Relaxed structures from a DFT study of Fe on Ga's site in GaAl3P4 (P-43m)

They can include metastable forms and reference structures, such as a clean host or a free molecule. Learned potentials proposed many of the starting structures, and made any amorphous part.

A periodic cell (Al18FeGa5P24, charge +3, net moment 2 μB), relaxed in DD-RSH-CAM:
48
Lattice="-5.4726 -5.4726 5.4726 -5.4726 5.4726 5.4726 -5.4726 0 -10.9453" pbc="T T T"
P -6.847 1.374 -6.839
Al -8.179 -2.721 -5.512
Ga -5.471 -0.012 -5.464
Al -8.184 2.737 -5.429
P -9.533 -4.116 -4.094
P -6.854 -1.37 -4.102
P -9.569 1.378 -4.108
Al -13.645 0.038 -2.763
Al -2.775 -0.028 -2.764
Al -10.981 -2.735 -2.733
Al -8.208 -0.004 -2.739
Al -5.459 2.719 -2.731
Al -10.873 2.755 -2.732
P -6.844 -4.091 -1.374
P -15.006 -1.364 -1.383
P -9.557 -1.391 -1.389
P -4.126 -1.362 -1.38
P -12.294 1.391 -1.392
P -6.849 1.38 -1.378
P -9.556 4.124 -1.361
Al -8.203 -2.75 -0.001
Ga -10.914 -0.005 -0.013
Ga -5.501 -0.004 0
Fe -0.003 0.003 0
Al -8.205 2.728 -0.007
P -9.574 -4.092 1.36
P -12.28 -1.363 1.367
P -6.848 -1.385 1.383
P -1.417 -1.374 1.391
P -9.557 1.383 1.375
P -4.121 1.392 1.391
P -6.857 4.127 1.354
Al -5.442 -2.739 2.725
Al -8.207 -0.012 2.733
Al -10.959 2.72 2.72
Al -5.542 2.759 2.726
Al -13.635 -0.037 2.753
Al -2.769 0.037 2.76
P -6.885 -4.115 4.095
P -9.567 -1.371 4.095
P -4.109 -1.376 4.102
P -6.846 1.376 4.101
Al -8.229 2.736 5.419
Al -8.237 -2.722 5.501
Ga -10.942 -0.007 5.452
Ga -5.471 0.008 5.47
P -6.841 -1.372 6.836
P -9.568 1.373 6.839

A periodic cell (Al18FeGa5P24, charge +1), relaxed in DD-RSH-CAM:
48
Lattice="-5.4726 -5.4726 5.4726 -5.4726 5.4726 5.4726 -5.4726 0 -10.9453" pbc="T T T"
Al -8.193 0.044 -8.216
P -6.86 1.398 -6.826
Fe -10.947 -5.461 -5.468
Al -8.216 -2.743 -5.517
Ga -5.484 0 -5.453
Al -8.224 2.764 -5.438
P -9.654 -4.181 -4.188
P -6.868 -1.4 -4.106
P -9.568 1.365 -4.102
Al -10.98 -2.747 -2.753
Al -10.904 2.767 -2.763
Al -8.204 -0.011 -2.736
Al -2.725 -0.03 -2.725
Al -5.466 2.725 -2.732
P -6.863 -4.109 -1.4
P -9.566 -1.408 -1.399
P -4.12 -1.368 -1.373
P -12.302 1.402 -1.407
P -6.843 1.362 -1.37
P -9.575 4.113 -1.361
P -15.124 -1.272 -1.285
Al -8.206 -2.754 -0.002
Ga -10.929 -0.001 -0.035
Ga -5.481 0.001 0.024
Al -8.207 2.731 -0.004
P -1.298 -1.278 1.286
P -9.554 -4.109 1.391
P -12.291 -1.367 1.364
P -6.843 -1.405 1.392
P -9.569 1.363 1.363
P -4.112 1.402 1.402
P -6.841 4.113 1.355
Al -5.437 -2.749 2.746
Al -13.688 -0.034 2.717
Al -8.209 -0.011 2.728
Al -10.948 2.725 2.724
Al -5.509 2.77 2.756
P -9.548 -1.398 4.099
P -4.083 -1.357 4.078
P -6.846 1.365 4.093
P -6.762 -4.183 4.187
Ga -10.933 -0.001 5.444
Al -8.191 2.76 5.431
Al -8.199 -2.743 5.508
Ga -5.473 0.004 5.469
P -9.557 1.396 6.822
P -6.863 -1.355 6.861
Al -8.222 0.044 8.212

A periodic cell (Al18FeGa5P24, charge +1, net moment 2 μB), relaxed in DD-RSH-CAM with forces of up to 0.14 eV/Å left:
48
Lattice="-5.4726 -5.4726 5.4726 -5.4726 5.4726 5.4726 -5.4726 0 -10.9453" pbc="T T T"
P -6.837 1.36 -6.852
Al -8.174 -2.718 -5.522
Ga -5.457 -0.008 -5.484
Al -8.173 2.74 -5.479
P -9.498 -4.069 -4.081
P -6.841 -1.371 -4.116
P -9.567 1.396 -4.123
Al -13.636 0.012 -2.766
Al -8.211 0.008 -2.761
Al -10.917 2.764 -2.756
Al -10.97 -2.741 -2.746
Al -2.77 -0.035 -2.743
Al -5.459 2.729 -2.732
P -6.855 -4.099 -1.376
P -14.955 -1.361 -1.407
P -9.56 -1.381 -1.399
P -4.128 -1.386 -1.377
P -12.289 1.382 -1.397
P -6.846 1.365 -1.381
P -9.554 4.097 -1.373
Al -8.212 -2.738 -0.003
Ga -10.926 0 -0.01
Ga -5.486 -0.004 0.005
Al -8.202 2.721 -0.001
P -9.566 -4.102 1.369
P -12.288 -1.381 1.368
P -6.856 -1.385 1.392
P -1.459 -1.36 1.406
P -9.564 1.369 1.376
P -4.128 1.383 1.386
P -6.857 4.105 1.373
Al -5.449 -2.743 2.744
Al -13.647 -0.041 2.74
Al -10.958 2.726 2.725
Al -5.487 2.768 2.749
Al -8.203 0.009 2.753
Al -2.779 0.022 2.759
P -6.924 -4.073 4.089
P -9.576 -1.365 4.107
P -4.115 -1.366 4.109
P -6.846 1.4 4.114
Al -8.244 -2.713 5.508
Ga -10.959 -0.004 5.472
Ga -5.473 0.018 5.47
Al -8.241 2.739 5.468
Fe -5.466 5.423 5.46
P -6.828 -1.367 6.828
P -9.58 1.36 6.851

A periodic cell (Al18FeGa5P24, charge +1, net moment 4 μB), relaxed in DD-RSH-CAM:
48
Lattice="-5.4726 -5.4726 5.4726 -5.4726 5.4726 5.4726 -5.4726 0 -10.9453" pbc="T T T"
Al -8.207 0.005 -8.209
P -6.836 1.373 -6.845
Al -8.187 -2.718 -5.495
Ga -5.455 -0.002 -5.473
Al -8.205 2.721 -5.474
P -9.562 -4.063 -4.104
P -6.833 -1.366 -4.103
P -9.566 1.367 -4.1
Al -10.961 -2.723 -2.733
Al -8.198 -0.002 -2.74
Al -2.73 -0.021 -2.73
Al -10.936 2.726 -2.743
Al -5.475 2.734 -2.743
P -6.858 -4.093 -1.383
P -15.035 -1.372 -1.374
P -9.567 -1.365 -1.378
P -4.102 -1.374 -1.369
P -12.316 1.376 -1.382
P -6.836 1.377 -1.373
P -9.571 4.094 -1.374
Al -8.208 -2.732 -0.003
Ga -10.945 0.001 -0.008
Ga -5.472 -0.001 0
Al -8.206 2.727 -0.002
P -9.557 -4.092 1.378
P -12.314 -1.375 1.359
P -6.848 -1.366 1.372
P -1.382 -1.378 1.374
P -9.579 1.378 1.365
P -4.098 1.376 1.372
P -6.842 4.098 1.37
Al -5.459 -2.722 2.728
Al -13.684 -0.029 2.725
Al -8.217 0 2.731
Al -10.942 2.735 2.735
Al -5.478 2.726 2.736
P -6.849 -4.063 4.105
P -9.581 -1.367 4.092
P -4.095 -1.361 4.094
P -6.85 1.37 4.093
Al -8.226 -2.716 5.485
Ga -10.953 -0.005 5.466
Ga -5.47 0.002 5.466
Al -8.212 2.723 5.468
Fe -5.477 5.458 5.471
P -6.845 -1.357 6.844
P -9.582 1.375 6.843
Al -8.208 0.006 8.202

A periodic cell (Al18FeGa5P24, charge +2, net moment 1 μB), relaxed in DD-RSH-CAM with forces of up to 0.12 eV/Å left:
48
Lattice="-5.4726 -5.4726 5.4726 -5.4726 5.4726 5.4726 -5.4726 0 -10.9453" pbc="T T T"
P -9.517 4.045 -6.895
P -9.571 -1.368 -6.843
P -6.846 1.373 -6.84
Al -8.172 -2.711 -5.512
Ga -5.464 0 -5.463
Al -8.182 2.728 -5.424
P -9.516 -4.051 -4.061
P -6.842 -1.37 -4.099
P -9.559 1.358 -4.104
Al -13.655 0.039 -2.755
Al -2.758 -0.035 -2.755
Al -10.981 -2.716 -2.722
Al -8.192 0.002 -2.736
Al -10.872 2.735 -2.727
Al -5.463 2.722 -2.736
P -6.85 -4.094 -1.376
P -9.555 -1.376 -1.387
P -4.127 -1.365 -1.378
P -12.297 1.388 -1.389
P -6.837 1.376 -1.371
P -9.559 4.113 -1.353
Al -8.205 -2.737 -0.005
Ga -10.926 -0.005 -0.01
Ga -5.49 -0.001 0.001
Fe -0.002 -0.001 0.001
Al -8.206 2.722 -0.003
P -6.854 4.118 1.346
P -9.562 -4.094 1.365
P -12.287 -1.365 1.374
P -6.855 -1.378 1.381
P -9.578 1.378 1.364
P -4.117 1.387 1.386
Al -5.433 -2.717 2.715
Al -13.656 -0.036 2.748
Al -8.22 0.001 2.726
Al -10.953 2.726 2.726
Al -5.545 2.736 2.719
Al -2.76 0.036 2.751
P -6.902 -4.051 4.056
P -9.573 -1.371 4.086
P -6.854 1.357 4.098
Al -8.233 2.726 5.416
Al -8.243 -2.71 5.504
Ga -10.946 -0.002 5.451
Ga -5.472 0.008 5.471
P -6.848 -1.366 6.84
P -9.571 1.371 6.837
P -6.907 4.038 6.896

A periodic cell (Al18FeGa5P24, charge +2, net moment 3 μB), relaxed in DD-RSH-CAM:
48
Lattice="-5.4726 -5.4726 5.4726 -5.4726 5.4726 5.4726 -5.4726 0 -10.9453" pbc="T T T"
P -6.846 1.378 -6.836
Al -8.195 -2.734 -5.509
Ga -5.473 -0.013 -5.473
Al -8.191 2.749 -5.463
P -9.565 -4.091 -4.073
P -6.851 -1.382 -4.103
P -9.561 1.38 -4.117
Al -2.753 -0.041 -2.75
Al -10.972 -2.724 -2.724
Al -8.202 0.002 -2.747
Al -10.89 2.746 -2.743
Al -5.465 2.726 -2.738
P -6.855 -4.095 -1.375
P -9.561 -1.369 -1.384
P -4.127 -1.376 -1.381
P -15.031 -1.346 -1.371
P -12.309 1.385 -1.396
P -6.832 1.366 -1.374
P -9.558 4.102 -1.354
Al -8.214 -2.744 -0.003
Fe -16.401 -0.008 -0.014
Ga -10.927 0.002 -0.01
Ga -5.476 -0.006 0.008
Al -8.198 2.714 -0.001
P -9.568 -4.104 1.37
P -12.294 -1.364 1.369
P -6.853 -1.381 1.382
P -1.406 -1.354 1.393
P -9.575 1.375 1.367
P -4.114 1.386 1.38
P -6.845 4.11 1.358
Al -5.444 -2.74 2.728
Al -13.663 -0.04 2.743
Al -8.208 0.006 2.734
Al -10.952 2.719 2.726
Al -5.491 2.753 2.73
Al -2.76 0.037 2.754
P -6.881 -4.099 4.103
P -9.57 -1.366 4.09
P -4.108 -1.368 4.103
P -6.838 1.383 4.097
Al -8.214 2.742 5.434
Al -8.234 -2.719 5.492
Ga -10.945 -0.007 5.453
Ga -5.476 0.01 5.473
P -6.841 -1.368 6.835
P -9.566 1.374 6.839
Al -8.186 0.008 8.187
